Computed values

formula	space group	theory	remark	volume [Å³ per atom]
TiFe3Tl2	No. 123	PET-OMat-S (machine-learned potential)	-	16.7
LiBa2CuAs2	P-6m2	HSE06	-	26.1
MoZrN2	No. 187	MACE-MPA-0 (machine-learned potential)	doubtful: it relaxed to a cell whose proportions differ from the given one's by over 8%	11.2
MgGeS2	No. 123	PBEsol	-	18.2